DD-PBE0 on HSE06 geometries gives a fluorine dopant on an oxygen site (FO) in orthorhombic HfO2 (Pca21, No. 29) (charge 0, spin 1/2, on the O site with 3 Hf at a mean 2.10 Å, about C1 symmetry, nucleus: Hf with 7 O at 2.07 to 2.19 Å, 3.3 Å from the atom with the most spin) (remark: hardly checked against measurements for such a metal; this charge is never the stable one; the electron may be partly the host's own; the orbital term is left out, and may be large; the isotropic part lacks core polarization) an isotropic hyperfine coupling constant of ¹⁷⁷Hf of -9.65 MHz and a ¹⁷⁷Hf anisotropic hyperfine parameter b (A∥ = a + 2b) of 2.26 MHz.